First-principles data

1. Al2 Cu1 Ti1 (#123): DFT (r2SCAN) compression modulus 130 GPa
2. Pt (platinum): vdW-DF-cx compression modulus 283 GPa [expt.: bulk modulus 278.3 GPa (fcc)]